With r²SCAN+rVV10, we obtain for an unsupported (011) nanosheet comprising 8 cationic layers of orthorhombic Pca21-ZrO2 (P ∥ c, 3 HCl(ads) per face, 38 Å² cell) (remark: not checked against measurements; includes the effect of the field from its faces' net charge; it may have no barrier to the lower form; only metastable) a slab energy in excess of the bulk crystal and free HCl at 0 K, divided by the total area of both surfaces of -0.103 J m-2, a formation energy relative to monoclinic P21/c bulk and gas-phase HCl at 0 K of 4.5 meV per cation and a relative energy (vs. this slab's lowest-energy structure found) of 38 meV per cation.